First-principles data

compound  space group  case  functional  donor ionization energy [eV]  acceptor level above the VBM [eV]  distance of the deepest charge transition level from the closer band edge [eV]
Al₇BN₈  Cm  Ar at an interstitial site (Arᵢ)  r2SCAN, against HSE06's band edges  2.60  3.85  2.49